DFT results

dielectric-dependent r2SCAN hybrid on r2SCAN geometries run on SiC (space group #216), substitutional V on the Si site at the Si-core 90° Shockley partial, Burgers vector 1/6⟨112⟩, line along ⟨110⟩, glide plane (111), core structure: glide set, with the double-period reconstruction, one defect per 12.3 Å of line (remark: the same calculation in r2SCAN missed its lab check in Si) finished: binding energy to the dislocation (positive if they attract, Fermi level at mid-gap, charge 0 at the core and +1 in the bulk) = 0.86 eV
GGA-PBEsol run on Mg_Ir at the Σ3 (111)[1-10] STGB in CsCl-type IrAl, areal solute density 1/0.62 nm⁻² (remark: not checked against measurements; the fracture surfaces are metastable) finished: Rice-Wang change in the work of separation per solute atom (negative if embrittling) (solute at its most stable site on either fracture surface) = -2.07 eV
ωB97X-D3(BJ) run on the transition state of the gas-phase ligand exchange Ni(EtCp)2 + AlCl3 → Ni(EtCp)Cl + Al(EtCp)Cl2, triplet path, step 1 of 2 finished: Ni-C distance (bond that the reaction breaks) = 2.15 Å, Ni-C Mayer bond order (bond that the reaction breaks) = 1.08, Al-Cl distance (bond that the reaction breaks) = 2.14 Å, Al-Cl Mayer bond order (bond that the reaction breaks) = 1.03, Ni-Cl distance (bond that the reaction forms) = 3.09 Å, Ni-Cl Mayer bond order (bond that the reaction forms) = 0.12
PBEsol on HSE06 geometries run on wurtzite AlN (space group P63mc), Ni on Al's site, charge -1, spin 1, about Cs symmetry, nucleus: Ni with 4 N at 2.01 to 2.03 Å, part of the defect and with the most spin (remark: transition-metal guests' couplings missed their lab check; much of the isotropic part may be the PAW potential's error; the orbital term is left out, and may be large) finished: isotropic ⁶¹Ni hyperfine coupling a = 36.0 MHz